Simulation summary

ruthenium (space group Fm$\bar{3}$m, #225), compression ∥ [100], all other σ$_{ij}$ = 0 by DFT-PBEsol -> compressive Cauchy stress at a compressive strain of 0.8% 2.76 GPa, compressive Cauchy stress at a compressive strain of 2% 7.05 GPa, compressive Cauchy stress at a compressive strain of 4% 15.2 GPa, compressive Cauchy stress at a compressive strain of 6% 24.3 GPa, compressive Cauchy stress at a compressive strain of 8% 33.4 GPa